Computed values

Formula  System  Method  Remark  Average inverse phonon lifetime due to defects at 2 THz [ns⁻¹]  Average inverse phonon lifetime due to defects at 3 THz [ns⁻¹]  Average inverse phonon lifetime due to defects at 4 THz [ns⁻¹]  Average inverse phonon lifetime due to defects at 6 THz [ns⁻¹]  Average inverse phonon lifetime due to defects at 8 THz [ns⁻¹]  Average inverse phonon lifetime due to defects at 12 THz [ns⁻¹]
wurtzite aluminium nitride  substitutional vanadium impurity at the Al site, neutral, 2 unpaired electrons, 1e20 defects/cm³  r2SCAN + T-matrix and Boltzmann transport  this method missed its lab check; leaves out scattering by the defect's spin or reorientation  0.36  2.9  31  140  66  49